* orthorhombic ordered K0.5Li0.5CuBr2 (I222): DFT (LDA) theoretical electronic band gap 1.81 eV
* trigonal Ca2Pt6Si3 (P31m), substitutional In impurity at the Si site, 1 in every 9 substituted: BEEF-vdW density of electronic states g(E) within roughly 0.4 eV on either side of the Fermi level 0.407 states/eV per atom